First-principles data

When RbVN2 in Fd-3m is calculated with r²SCAN, the electron effective mass m* is 0.25 m0.

When Cl in Cmce is calculated with vdW-DF-cx (remark: doubtful), the electron effective mass m* is 7.89 m0.

When Pb<sub>3</sub>Nb<sub>2</sub>O<sub>8</sub> in R-3m (cell parameters taken from Ba<sub>3</sub>Nb<sub>2</sub>O<sub>8</sub>) is calculated with TASK, the electron effective mass m* is 1.84 m0.

We ran MS2 on Ne in Fm-3m and found that its electron effective mass m* is 0.76 m0. As measured, Ne (solid, Fm-3m) has an electron mass of 0.5 m_e (from Wannier series of CH3I impurity, impurity exciton spectra).

When HoSb<sub>2</sub>O<sub>4</sub>Cl in P4/mmm is calculated with PBEsol, the electron effective mass m* is 0.27 m0.

We ran HSE06+D3(BJ) on GeI3F in Pnma (at 4.5 GPa) and found that its electron effective mass m* is 0.53 m0.

We ran PBEsol on Na<sub>2</sub>SiSe<sub>3</sub> in Cmc2<sub>1</sub> and found that its electron effective mass m* is 0.28 m0.

When pyrochlore Ca<sub>2</sub>Ta<sub>2</sub>O<sub>7</sub> ((001) biaxial strain, ε = +2%) is calculated with r²SCAN, the electron effective mass m* is 0.72 m0.

We ran PBEsol+D3 on CSe2 in Cmce (at 3 GPa) and found that its electron effective mass m* is 0.72 m0.

We ran r²SCAN on Sn<sub>4</sub>PbZnSe<sub>6</sub> in C2/m and found that its electron effective mass m* is 0.23 m0.

We ran SCAN on YAl<sub>3</sub>B<sub>2</sub>N<sub>6</sub> in P3m1 (at a pressure of 10 GPa) (remark: doubtful) and found that its electron effective mass m* is 1.84 m0.

We ran r²SCAN on BaTeH6 in C2 and found that its electron effective mass m* is 0.32 m0.

When As<sub>4</sub>GeS<sub>8</sub> in F-43m is calculated with LDA, the electron effective mass m* is 0.31 m0.

When LiTiIrSn in F-43m (on the lattice of LiHfIrSn) is calculated with HSE06 (remark: doubtful), the electron effective mass m* is 1.67 m0.

When ZnSiCl<sub>6</sub> in R-3 is calculated with r²SCAN, the electron effective mass m* is 0.56 m0.

When TiRuAl<sub>2</sub> in F-43m ((111) biaxial strain, ε = +2.25%) is calculated with LDA (remark: doubtful: the gap is so narrow that the bands may be inverted), the electron effective mass m* is 0.35 m0.

We ran r²SCAN-L on Li<sub>7</sub>TaO<sub>6</sub> in R3 ((10-10) biaxial strain, ε = +0.5%) (remark: doubtful) and found that its electron effective mass m* is 2.68 m0.

We ran r²SCAN on Pb3HgS4 in P1 and found that its electron effective mass m* is 0.29 m0.

We ran HISS+SOC on CaTaNO2 in P4mm and found that its electron effective mass m* is 0.58 m0.

We ran r²SCAN on Ca<sub>2</sub>LaLuCu<sub>2</sub>Se<sub>6</sub> in Pm and found that its electron effective mass m* is 0.53 m0.

When BeZn2Se2Te in P3m1 (+1.5% biaxial strain in the (10-10) plane) is calculated with GLLB-SC, the electron effective mass m* is 0.14 m0.

When SnSiO<sub>4</sub> in Cmmm is calculated with AM05, the electron effective mass m* is 0.25 m0.

When CaC<sub>2</sub> in I4/mmm ((001) biaxial strain, ε = +4.5%) is calculated with optB88-vdW, the electron effective mass m* is 0.47 m0.

We ran PBEsol on Cd<sub>3</sub>Mg<sub>3</sub>S<sub>2</sub>Se<sub>4</sub> in P3m1 (uniaxial [11-20] strain of -1%) and found that its electron effective mass m* is 0.15 m0.